Calculated properties

amorphous Ga2O3, Ga atom (bonded to 5 O; 3.44 Å from the defect) at interstitial H (charge -1; as H on metal; nearest metals Ga at 1.5 Å, Ga at 1.9 Å, Ga at 2.9 Å, Ga at 3.2 Å and Ga at 3.3 Å) by LAK on r2SCAN geometries (remark: such values missed their lab check; a learned potential made the glass; usually not the lowest form at this charge) → ⁷¹Ga QCC (C_Q) 10.6 MHz
amorphous phase of InGaZnO4 (3 K/ps quench), Ga atom (bonded to 4 O; 3.68 Å from the defect) at an O vacancy holding one H (charge +1; as H on metal; the missing O was bonded to 2 In, 1 Ga and 1 Zn; nearest metals Ga at 1.6 Å, Zn at 2.0 Å, In at 2.2 Å, In at 2.6 Å and Zn at 3.3 Å) by r2SCAN meta-GGA (remark: such values missed their lab check; a learned potential made the glass) → ⁷¹Ga QCC (C_Q) -18.1 MHz, ηQ 0.27
amorphous oxide with a metal composition of In:Ga:Zn = 1:4:1, Ga atom (bonded to 4 O; 2.54 Å from the defect) at interstitial H (charge -1; as a hydroxyl; nearest metals Ga at 2.4 Å, Ga at 2.5 Å, Ga at 2.9 Å, In at 3.1 Å and Ga at 3.3 Å) by HSE06 on r2SCAN geometries (remark: such values missed their lab check; a learned potential made the glass; metals trap two of the electrons, and in HSE06 such forms are almost never as stable as charge +1) → ⁷¹Ga QCC (C_Q) -13.1 MHz
amorphous oxide with a metal composition of In:Ga:Zn = 1:1:2, Ga atom (bonded to 4 O at 1.81 to 1.90 Å), quenched sample no. 3, free of defects by r2SCAN meta-GGA (remark: such values missed their lab check; a learned potential made the glass) → ⁷¹Ga QCC (C_Q) 30.5 MHz, ηQ 0.54